DFT results

## MnBi3Na4Se8 in R-3m, #166
r2SCAN+rVV10 results
density of states at the Fermi energy: 0.23 per eV per atom

## In4Ba in C2/m, #12
r²SCAN results
density of states at the Fermi energy: 0.29 per eV per atom

## La2IrPd3As4 in P-4m2
r²SCAN results
density of states at the Fermi energy: 0.34 per eV per atom

## Y3PtAu2In3 in P-62m
r²SCAN results
density of states at the Fermi energy: 0.42 per eV per atom